We ran HSE06-D3(BJ)//r2SCAN+rVV10 on the etch step (*C)2(*CH)CH + I(g) → (*C)2(*CH)C• + HI(g) (I• taking H) on 2×1 dimer-reconstructed diamond(100) surface, one H per dimer atom (in-plane supercell area: 1.01 nm2) (remark: this method missed its lab check on barriers; no saddle was found; semilocal DFT tends to lower or remove radicals' barriers; the gas has taken charge in one state, which semilocal DFT tends to put too low) and found that its activation barrier (from the adsorbed state) is 1.72 eV.
When the etch step CHF3(g) → CHF2 (on 1 O) + F (on 1 W) (CHF3 breaking its C-F bond) on clean m-WO3(001) (in-plane supercell area: 1.08 nm2) is calculated with r2SCAN+rVV10 (remark: not checked against measurements; a lower path may exist), the activation barrier (from the adsorbed state) is 1.60 eV, the transition-state energy (relative to the separated reactants) is 1.05 eV, the reverse barrier is 1.57 eV and the overall barrier (largest rise from any state to a later one) is 1.60 eV.
When the ligand transfer F* + AlCl3 → Cl* + AlFCl2, which hands Cl to a top Hf atom (originally bonded to 6 F) on (100) HfF4 surface (in-plane supercell area: 1.52 nm2) is calculated with ωB97M-V//r2SCAN+rVV10 (remark: r2SCAN+rVV10 missed its lab check on barriers), the activation barrier (from the adsorbed state) is 0.34 eV, the transition-state energy (relative to the separated reactants) is -1.45 eV and the reverse barrier (from the adsorbed products) is 0.55 eV.
We ran r2SCAN+rVV10 on the reaction Br* + H* → HBr(g) (recombinative desorption) at two top atoms that face each other across a trough (Ge-Br and Sn-H) on otherwise hydrogen-terminated Ge(110) surface (1.36 nm² simulation cell) (remark: this method missed its lab check on barriers; no saddle was found) and found that its activation barrier is 2.21 eV and its overall barrier (largest rise from any state to a later one, desorption included) is 2.21 eV.
When the etch step (*O)3Si(OSi(CH3)3) + HCl(g) → (*O)3SiCl + Si(CH3)3(OH)(g) (HCl replacing OSi(CH3)3) on SiO2 (amorphous) with 2.1 × 10¹⁴ OSiMe3/cm² and 2.1 × 10¹⁴ OH/cm² (scission of the 1.59 Å bond at the Si with starting Si-O bonds of 1.59, 1.61, 1.65 and 1.65 Å, in-plane cell area 1.45 nm²) is calculated with HSE06-D3(BJ)//r2SCAN+rVV10 (remark: r2SCAN+rVV10 missed its lab check on barriers; a higher saddle may lie on the way; one patch of a glass that a learned potential made; one site of one small amorphous model; the saddle covers only a later part of the step), the activation barrier (from the adsorbed state) is 1.44 eV and the transition-state energy (relative to the separated reactants) is 1.04 eV.
When the etch step (*N)2SiF2 + H2O(g) → (*N)SiF2(OH) + *NH (H2O breaking the Si-N back bond; once the site has reacted with 1 HF; the site also has a dative bond to *NH2) on (0001) face of beta-Si3N4 bearing 6.0 fluorine atoms and 6.0 NH groups per square nanometer (lateral cell size: 1.50 nm²) is calculated with r2SCAN+rVV10 (remark: this method missed its lab check on barriers; a higher saddle may lie on the way; a lower path may exist), the activation barrier (from the adsorbed state) is 1.09 eV and the transition-state energy (relative to the separated reactants) is 0.66 eV.
When the reaction P(SiH3)3(g) + Cl* → P(SiH3)2* + SiH3Cl(g) (exchange with a surface group; the two bonds swap partners) at a surface Si atom on (2×1) phase of Cl-capped Si(001) (computational cell spanning 2.36 nm^2) is calculated with HSE06-D3(BJ)//r2SCAN+rVV10 with a ωB97M-V cluster correction (remark: not checked against measurements), the activation barrier (from the adsorbed state) is 1.34 eV, the transition-state energy (relative to the separated reactants) is 0.93 eV and the reverse barrier (from the adsorbed products) is 0.84 eV.
We ran r2SCAN+rVV10 on the etch step *GeF2 + *O + HF(g) + H2O(g) → *GeF2-F + *O-H + H2O(g) (HF splitting its H-F bond over GeF2 and O, with H2O as the proton's relay) on rutile GeO2(110) fluorinated to 5.6 terminal F and 5.6 bridging F per nm² (site Ge initially bonded to O at 1.84, 1.84, 1.86, 1.86 Å and F at 1.92, 1.92 Å, 1.07 nm² cell) (remark: not checked against measurements; other bonds change too; sensitive to the slab's thickness; the products lie above the transition state; the saddle covers only part of the step) and found that its activation barrier (from the adsorbed state) is 0.40 eV, its transition-state energy (relative to the separated reactants) is -0.54 eV and its overall barrier (largest rise from any state to a later one, desorption included) is 2.22 eV.
We ran RPBE//r2SCAN+rVV10 on the reaction Al(CH3)3(g) → Al(CH3)2* + CH3* (dissociative adsorption; Al(CH3)2 goes to the Sb atom and CH3 to the Al atom) at two bonded surface atoms (bare Al and bare Sb) on AlSb(110) surface without adsorbates (1.61 nm² simulation cell) (remark: r2SCAN+rVV10 missed its lab check on barriers) and found that its activation barrier (from the adsorbed state) is 0.00 eV, its transition-state energy (relative to the separated reactants) is -0.16 eV and its reverse barrier is 0.13 eV.
When the reaction O-H* + InMe2Cl → O-InMeCl* + CH4 (first ligand exchange) on hydroxylated bixbyite In2O3(111) with 3.4×10¹⁴ cm⁻² bridging OH groups (1.78 nm² simulation cell) is calculated with RPBE//r2SCAN+rVV10 (remark: r2SCAN+rVV10 missed its lab check on barriers; a higher saddle may lie on the way), the activation barrier (from the adsorbed state) is 0.95 eV, the transition-state energy (relative to the separated reactants) is 0.39 eV and the reverse barrier (from the adsorbed products) is 1.73 eV.
We ran RPBE//r2SCAN+rVV10 on the etch step (*Ge)(*GeF)GeF2 + HF(g) → (*GeF)GeF3 + *GeH (HF breaking the Ge-Ge back bond; once the site has reacted with 1 F2) on F-terminated Ge(110) (one F per surface Ge atom) (lateral cell size: 1.36 nm²) (remark: r2SCAN+rVV10 missed its lab check on barriers) and found that its activation barrier (from the adsorbed state) is 1.13 eV, its transition-state energy (relative to the separated reactants) is 1.06 eV and its reverse barrier is 1.14 eV.
When the etch step H(g) → H (on the site's neighbour Si), with the surface's Ge-Si parted (the first reaction of H• near the Ge-Si back bond of (*Si)2(*SiCl)GeCl) on Cl/Si0.5Ge0.5(100)-(2×1) at a coverage of one Cl on each dimer atom (near the site: one Si that starts bonded to Si at 2.34, Ge at 2.39, Ge at 2.40 and Ge at 2.40 Å, 1.22 nm² cell) is calculated with HSE06-D3(BJ)//r2SCAN+rVV10 with a ωB97M-V cluster correction (remark: r2SCAN+rVV10 missed its lab check on barriers; another bond may react more easily; one random arrangement of the alloy; semilocal DFT tends to lower or remove radicals' barriers; the saddle may be that of another motion), the activation barrier (from the adsorbed state) is 0.05 eV, the transition-state energy (relative to the separated reactants) is 0.03 eV, the reverse barrier is 1.16 eV and the overall barrier (largest rise from any state to a later one) is 0.05 eV.
When the reaction Cl* + H* → HCl(g) (recombinative desorption) at two bonded surface atoms (Ga-Cl and N-H) on otherwise adsorbate-free GaN(11-20) surface (1.14 nm² simulation cell) is calculated with HSE06-D3(BJ)//r2SCAN+rVV10 (remark: r2SCAN+rVV10 missed its lab check on barriers; other bonds change too; the saddle covers only part of the step), the activation barrier is 2.09 eV, the reverse barrier (from an intermediate) is 2.09 eV and the overall barrier (largest rise from any state to a later one, desorption included) is 2.49 eV.
When the ligand transfer F* + TiCl4 → Cl* + TiFCl3, which hands Cl to a top Ga atom (originally bonded to 5 F) on GaF3 in the amorphous phase (in-plane supercell area: 1.39 nm2) is calculated with HSE06-D3(BJ)//r2SCAN+rVV10 (remark: r2SCAN+rVV10 missed its lab check on barriers; a higher saddle may lie on the way; a ligand has nearly transferred in the adsorbed state; a lower path may exist; one site of one small amorphous model; the barrier may be largely the molecule's release from another site; the saddle may be that of another motion), the activation barrier (from the adsorbed state) is 0.16 eV.
When the reaction Si-O + H2S → Si-SH + H-O of one molecule with one Si-O bond in borophosphosilicate glass with three B and two P to 14 Si (modelled as Si28B6P4O75) (at the bond with the lowest transition state found) is calculated with rev-vdW-DF2 on r2SCAN+rVV10 geometries (remark: barely checked against measurements; the glass is a bond-switching model; probably about 0.2 eV too low, to judge by coupled cluster on molecules), the activation barrier (from the molecule's lowest state beside the bond) is 1.07 eV.
When the reaction H2(g) → H* + H* (dissociative adsorption; H goes to the N rest atom and H to the In adatom) at an adatom and the nearest rest atom (bare In and bare N) on In-adatom-stabilized clean InN(000-1)-(2×2) surface (1.30 nm² simulation cell) is calculated with r2SCAN+rVV10 (remark: this method missed its lab check on barriers), the activation barrier (from the adsorbed state) is 0.24 eV, the transition-state energy (relative to the separated reactants) is 0.14 eV and the reverse barrier is 2.84 eV.
We ran rev-vdW-DF2//r2SCAN+rVV10 on the ligand transfer O* + SO2Cl2 → O-SO2Cl* + Cl*, which hands Cl to a top Y atom (originally bonded to 5 O) on bare bixbyite Y2O3(111) (1.94 nm² cell) (remark: not checked against measurements; a barrierless path may exist; a higher saddle may lie on the way; the saddle covers only a later part of the step) and found that its activation barrier (from the adsorbed state) is 0.29 eV, its transition-state energy (relative to the separated reactants) is -0.59 eV and its overall barrier (largest rise from any state to a later one) is 0.29 eV.
We ran HSE06-D3(BJ)//r2SCAN+rVV10 on the reaction O-Sn(iPr)(NMe2)2* + H2O → O-Sn(iPr)(NMe2)(OH)* + HNMe2 (co-reactant's ligand exchange; following O-H* + Sn(iPr)(NMe2)3 → O-Sn(iPr)(NMe2)2* + HNMe2; the grafted Sn is bonded to one O and one OH of the surface) on hydroxylated wurtzite ZnO(0001) (5.6 bridging OH nm⁻²) (1.08 nm² simulation cell) (remark: r2SCAN+rVV10 missed its lab check on barriers; a higher saddle may lie on the way; a lower path may exist; the barrier may be largely the molecule's release from another site; the polar slab has an unscreened field) and found that its activation barrier (from the adsorbed state) is 1.22 eV, its transition-state energy (relative to the separated reactants) is 0.05 eV and its reverse barrier (from the adsorbed products) is 0.95 eV.
When the reaction O-H* + O-Si(OH)3* → (O)2Si(OH)2* + H2O (condensation; following O-H* + SiCl4 → O-SiCl3* + HCl and then O-SiCl3* + H2O → O-SiCl2(OH)* + HCl and then O-SiCl2(OH)* + H2O → O-SiCl(OH)2* + HCl and then O-SiCl(OH)2* + H2O → O-Si(OH)3* + HCl; the grafted Si is bonded to one O of the surface) on hydroxylated α-Al2O3(0001), with 15.3 bridging OH per nm² (computational cell spanning 1.37 nm^2) is calculated with HSE06-D3(BJ)//r2SCAN+rVV10 (remark: not checked against measurements), the activation barrier is 1.38 eV, the reverse barrier (from the adsorbed products) is 0.75 eV and the overall barrier (largest rise from any state to a later one, desorption included) is 1.38 eV.
When the reaction CH3* + H* → CH4(g) (recombinative desorption) at two top atoms that face each other across a trough (In-CH3 and P-H) on otherwise adsorbate-free InP(110) surface (1.47 nm² simulation cell) is calculated with rev-vdW-DF2//r2SCAN+rVV10 (remark: r2SCAN+rVV10 missed its lab check on barriers), the activation barrier is 1.02 eV and the reverse barrier (from the adsorbed products) is 1.69 eV.
We ran RPBE//r2SCAN+rVV10 on the reaction NH3(g) → NH2* + H* (dissociative adsorption; NH2 goes to the Ga atom and H to the N atom) at two bonded surface atoms (bare Ga and bare N) on adsorbate-free GaN(10-10) with one Mg incorporated in the top layer at the closest like site not bonded to the reaction center (1.32 nm² simulation cell) (remark: r2SCAN+rVV10 missed its lab check on barriers; the adsorbed state is at another site) and found that its activation barrier (from the adsorbed state) is 0.87 eV.
We ran r2SCAN+rVV10 on the reaction O-WCl4* + H2O → O-WCl3(OH)* + HCl (co-reactant's ligand exchange; following O-H* + WCl5 → O-WCl4* + HCl; the grafted W is bonded to one O and one OH of the surface) on amorphous InGaZnO4 with 6.9 OH per nm² (1.16 nm² cell) (remark: this method missed its lab check on barriers; a higher saddle may lie on the way; a lower path may exist; one patch of a glass that a learned potential made; the barrier may be largely the molecule's release from another site; the reference surface relaxed to a lower form; the starting fragment isn't quite the equation's) and found that its activation barrier (from the adsorbed state) is 1.33 eV, its transition-state energy (relative to the separated reactants) is 0.24 eV and its reverse barrier (from an intermediate) is 0.26 eV.
We ran rev-vdW-DF2//r2SCAN+rVV10 on the etch step *HfF4 + HF(g) → *HfF4-F + H (on 1 O), where F is shared with Hf (HF splitting its H-F bond) on a-HfO2 with an areal fluorine density of 6.7×10¹⁴ cm⁻² (initial bond lengths at one Hf site: Hf–O 1.96, 2.03, 2.03 Å, Hf–F 2.16, 2.18, 2.25, 2.43 Å, cell area 1.19 nm²) (remark: not checked against measurements; a barrierless path may exist; a higher saddle may lie on the way; one patch of a glass that a learned potential made; one site of one small amorphous model; the saddle covers only a later part of the step; the surface is metastable, as it has a lower form) and found that its activation barrier (from the adsorbed state) is 0.39 eV and its transition-state energy (relative to the separated reactants) is -0.60 eV.
When the ligand transfer F* + Zn(acac)2 → acac* + ZnF(acac), which hands acac to a top Li atom (originally bonded to 5 F) on (100) LiF surface (in-plane supercell area: 1.18 nm2) is calculated with RPBE//r2SCAN+rVV10 (remark: r2SCAN+rVV10 missed its lab check on barriers; a higher saddle may lie on the way; crowded by its periodic images; no saddle was found; the ligand ends on another atom), the activation barrier (from the adsorbed state) is 0.74 eV and the overall barrier (largest rise from any state to a later one, desorption included) is 1.62 eV.